Simulation summary

formula	space group	functional	result
HfGe2O6	C2/c	r2SCAN	B_0 90 GPa
Sn2Te3	R-3m	r2SCAN	modulus of elasticity in shear 7 GPa; Young's modulus E 18 GPa